Computed values

When gaseous CH3Br⁺ (doublet, cation of: bromomethane) is calculated with ωB97X-D3(BJ), the highest Hirshfeld-partitioned spin population at a single H center is 0.04 and the Hirshfeld spin population ρ<sub>spin</sub>(Br) is 0.89. We ran ωB97X-D3(BJ) on gaseous HfH3Cl⁺ (doublet, rearranged, cation of: chlorotrihydridohafnium) and found that its highest Hirshfeld-partitioned spin population at a single H center is 0.02 and its Hirshfeld spin population ρ<sub>spin</sub>(Cl) is 0.01.